At the r²SCAN level, DyHg7 (space group I4/mmm, no. 139) shows a heat of formation of -0.19 eV/atom.